orthorhombic HfAu₃ [Pmmn], with lattice parameters ordered a < b by r2SCAN + SOC (remark: not checked against measurements) → electron-phonon coupling constant λ 0.406, a-axis transport EPC constant 0.405, transport electron-phonon coupling constant λ_tr along b 0.452, transport electron-phonon coupling strength λ_tr for current along c 0.434, Allen-Dynes logarithmic average phonon frequency 8.83 meV
Lu2Ni2Al [Immm] by DFT-PBEsol (remark: not checked against measurements) → electron-phonon coupling constant λ 0.301, a-axis transport EPC constant 0.304, transport electron-phonon coupling constant λ_tr along b 0.312, transport electron-phonon coupling strength λ_tr for current along c 0.337, Allen-Dynes logarithmic average phonon frequency 14.6 meV
MoPt2-type WPt₂ by DFT-r2SCAN (remark: not checked against measurements) → electron-phonon coupling constant λ 0.522, a-axis transport EPC constant 0.734, transport electron-phonon coupling constant λ_tr along b 0.511, transport electron-phonon coupling strength λ_tr for current along c 0.546, Allen-Dynes logarithmic average phonon frequency 14.3 meV